* CsNaS (space group No. 129), at 300 kelvin: r²SCAN+rVV10 κ_L ∥ a (within one 100 nm grain) 1.5 W m-1 K-1, intragranular κ_lat along the b axis (grain size 100 nm) 1.5 W m-1 K-1, intragranular κ_lat along the c axis (grain size 100 nm) 0.92 W m-1 K-1
* Mg2GaPN4 (space group No. 31), at 300 kelvin: r2SCAN κ_L ∥ a (within one 100 nm grain) 19 W m-1 K-1, intragranular κ_lat along the b axis (grain size 100 nm) 11 W m-1 K-1, intragranular κ_lat along the c axis (grain size 100 nm) 17 W m-1 K-1
* CuMgZn2Se4 (space group No. 121), at 300 kelvin: r2SCAN (remark: metallic, and in good metals electrons carry most of the heat; the lattice part leaves out scattering by electrons, so may be too high) κ_L ∥ a (within one 100 nm grain) 4.7 W m-1 K-1, intragranular κ_lat along the b axis (grain size 100 nm) 4.7 W m-1 K-1, intragranular κ_lat along the c axis (grain size 100 nm) 4.4 W m-1 K-1
* Cd4BeS5 (space group I-4), at 300 K: r2SCAN κ_L ∥ a (within one 100 nm grain) 2.4 W m-1 K-1, intragranular κ_lat along the b axis (grain size 100 nm) 2.4 W m-1 K-1, intragranular κ_lat along the c axis (grain size 100 nm) 2.2 W m-1 K-1